Computed values

Formula	Space group	Functional	Result	experiment
Hf₂Ta₂C₃	C2/m, no. 12	r²SCAN	theoretical band gap 0.00 eV	-
Suzuki-type Li6MgBr8	Fm-3m	r²SCAN	ρ_calc 3.55 g cm⁻³; energy above the convex hull of competing phases 2 meV atom⁻¹; cohesive energy 3.19 eV per atom	-
Bi	C2/m	r2SCAN+rVV10	formation enthalpy 0.07 eV per atom	-
AlAs	-	diffusion Monte Carlo on cohesion (with LDA's fixed nodes)	cohesive energy E_coh from diffusion quantum Monte Carlo 3.85 eV per atom	cohesive energy = 3.78 eV per atom
Mn₂O(BO₃)	P2₁/c, no. 14	r2SCAN+U	theoretical band gap 1.33 eV	-
Co2Si-type Sr₂Ge	-	HSE	elastic modulus E at the HSE06 level 44 GPa; elastic shear modulus 17.8 GPa; HSE06 bulk modulus 29 GPa; ν_poly 0.246	-
KSrCeSbO6	F-43m	HSE	theoretical direct gap Eg^dir 3.99 eV	-
Th₃B₂C₃(221̄) surface	P2/m, no. 10	GGA-PBEsol	work function φ 2.86 eV	-